Formula  Space group  Case  Functional  Result
orthorhombic Ir1 Ni1 Zr1  Imma  (100)-oriented surface, without spin polarization  r²SCAN  vacuum work function 4.30 eV
orthorhombic Fe2 Ir1  Cmcm  (010)-oriented surface  r²SCAN  specific surface energy 2.18 J m-2
ThHf2N4  Pnma  -  r²SCAN  magnetization M 0.00 μ_B/atom
monoclinic Ca7 Ni1 Sc16 Se32  C2/m  -  r²SCAN  shear elastic modulus 34 GPa; Young modulus 83 GPa